DFT results

Mg$_2$Te$_3$O$_8$ (C2/c, No. 15) by r²SCAN -> formation energy from the elements -1.74 eV/atom
Hf5BN4 (I4/m), dilute Cu solute by r²SCAN -> dilute heat of solution of Cu 2.30 eV, enthalpy of solution of Cu at saturation 2.46 eV, misfit volume of Cu 10.9 Å³, excess of the dissolution enthalpy at saturation over its element-referenced value 0.16 eV
ordered Mg$_{0.75}$Zn$_{0.25}$Se (Pmn2$_1$, No. 31) by r²SCAN+rVV10 -> formation energy from the elements -1.29 eV/atom
Y$_2$Au$_3$Al$_5$ (Ibam, No. 72) by r²SCAN -> cell volume per atom 19.4 Å³/atom